MgIn2SnAs4 in I-42m | r2SCAN+rVV10 | heat of formation -0.38 eV atom⁻¹
Sr2Pd in Pnma | r2SCAN | heat of formation -0.41 eV atom⁻¹
monoclinic YBr3(ClO2)2 in P2/c, monoclinic | r2SCAN+rVV10 | heat of formation -0.82 eV atom⁻¹
cubic HfRe in Pm-3m, cubic | PBEsol | heat of formation -0.28 eV atom⁻¹
monoclinic potassium tetrasilicate in C2, monoclinic | r2SCAN | heat of formation -2.84 eV atom⁻¹ [experiment: K2Si4O9 (β): formation enthalpy = -4330.4 kJ/mol, or -2.9921 eV/atom (298 K)]
tetragonal TbNiPdP2 in I-4m2, tetragonal | r2SCAN | heat of formation -1.01 eV atom⁻¹
hexagonal molybdenum(IV) sulfide in P-6m2, hexagonal | r2SCAN+D4 | heat of formation -0.97 eV atom⁻¹ [experiment: MoS2 (molybdenite, C7, P63/mmc): formation enthalpy = -276.1 kJ/mol (298.15 K)]
orthorhombic Li3AuTe2 in Ibam, orthorhombic | r2SCAN+rVV10 | heat of formation -0.85 eV atom⁻¹